{"compound": "NaLiTa2O6", "space_group": "R3", "method": "MACE-MPA-0 (machine-learned potential)", "GH [GPa]": 70.67, "E_VRH [GPa]": 172.7, "highest Gamma-point phonon wavenumber of the calculated cell [cm^-1]": 916.8, "energy relative to the composition-weighted average of LiTaO3 and NaTaO3 in their R3c forms [meV/atom]": 18.66, "Hill-averaged Poisson ratio": 0.222, "speed of sound (longitudinal, polycrystalline) [km s⁻¹]": 5.346}
{"compound": "trigonal TiZr2Hf3C3N3", "space_group": "P31m, No. 157", "method": "PET-OMAD-S (machine-learned potential)", "GH [GPa]": 136.6, "E_VRH [GPa]": 340.0, "highest Gamma-point phonon wavenumber of the calculated cell [cm^-1]": 709.4, "energy relative to the composition-weighted average of HfZrCN and HfTiCN in their P3m1 forms [meV/atom]": 11.41}
{"compound": "tetragonal AlCoFe2", "space_group": "P4/mmm, No. 123", "method": "MACE-MPA-0 (machine-learned potential)", "remark": "doubtful: it relaxed to a cell whose proportions differ from the given one's by over 8%", "GH [GPa]": 67.59, "E_VRH [GPa]": 176.2, "elastic stiffness coefficient c11 [GPa]": 208.5, "elastic stiffness coefficient c12 [GPa]": 134.1, "elastic stiffness coefficient c13 [GPa]": 136.6, "elastic stiffness coefficient c33 [GPa]": 148.3}
{"compound": "orthorhombic Si8GeCSn6", "space_group": "Amm2, No. 38", "method": "GFN1-xTB (tight binding)", "GH [GPa]": 17.24, "E_VRH [GPa]": 48.22, "highest Gamma-point phonon wavenumber of the calculated cell [cm^-1]": 653.8, "energy relative to the composition-weighted average of Si4GeSn3 and Si4CSn3 in their Pmm2 forms [meV/atom]": -17.46}